SrAuCuSi₂ (I4̄m2), (100) surface, 4.2 Å thick; vdW-DF3-opt2; density of electronic states g(E) within roughly 0.2 eV on either side of the Fermi level: 0.552 states/eV per atom